When Pd2Mg5La (Immm) is calculated with DFT-r2SCAN, the spectral width of the hyperbolic regime is 0.00 eV and the average interband contribution to Im(ε) in the 800–2500 nm range is 44.

When MnP2O6 (C2/c) is calculated with DFT-HSE06, the magnitude of the largest Mn magnetic moment within atomic spheres is 4.22 μ_B.

When ZnCu3Zr2 (P63/mmc) is calculated with DFT-r2SCAN, the mean Zr Bader volume is 15.9 Å^3, the mean Cu Bader volume is 15.1 Å^3 and the mean Zn Bader volume is 15.2 Å^3.

We ran r2SCAN shifted to the HSE06 gap on Al10Ge2O19 (Cmc21) and found that its static index of refraction (electronic only) is 1.64, its ion-clamped dielectric constant is 2.70, its real part of the complex refractive index at 589 nm is 1.66, its static electronic birefringence is 0.014, its birefringence at a wavelength of 589 nm is 0.015 and its Abbe number is 63.

We ran DFT-r2SCAN on RuV5Si2 (P-4m2) and found that its shear modulus is 139 GPa, its elastic modulus (E) is 348 GPa, its Poisson ratio is 0.25, its calculated density is 6.74 g cm⁻³, its inverse volume compressibility is 229 GPa and its universal anisotropy index A^U is 0.06.

We ran r2SCAN+SOC on AgLa2P2O (C2/m) and found that its r2SCAN band gap with spin-orbit coupling is 0.34 eV.

When LiPoO2Br (P21/m) is calculated with DFT-r2SCAN, the b-axis hole mass m_h,b is 2.2 m0, the hole effective mass at 3° from [10−1] is 2.5 m0 and the hole effective mass at 10° from [101] is 2.8 m0.

When K6RbO2 (Ibam) is calculated with r2SCAN+rVV10, the distance between the nearest potassium and oxygen atoms is 2.55 Å and the distance between the nearest rubidium and potassium atoms is 4.80 Å.

We ran DFT-r2SCAN on Cr3C (Cmcm) and found that its calculated band gap is 0.00 eV.

When Hf4InAlN2 (P-6m2) is calculated with DFT-r2SCAN, the mean Hf Bader volume is 14.6 Å^3, the mean In Bader volume is 25.3 Å^3, the mean Al Bader volume is 22.2 Å^3 and the mean N Bader volume is 11.9 Å^3.

When PuCoSrO5 (C2/c) is calculated with r2SCAN+U, the volume is 15.2 Å3/atom.

When ZrSc5C4 (C2/m) is calculated with DFT-r2SCAN, the B_0 is 118 GPa.